First-principles data

With r2SCAN+rVV10, we obtain for Na3VH6 (#14) a formation energy of -0.2 eV per atom.
Calculations on Gd2NbO5 (#62) with DFT-r2SCAN yield a ρ_calc of 6.98 g/cm^3, a formation energy with respect to competing phases of 92 meV atom⁻¹ and an atomisation energy per atom of 6.94 eV per atom.